Within PBE, HfSiO4 in Pc is found to have an average nearest-neighbor distance at the 5-coordinate Si site of 1.772 Å.

Within PBEsol, SiWO5 in Pm is found to have an average nearest-neighbor distance at the 5-coordinate Si site of 1.738 Å.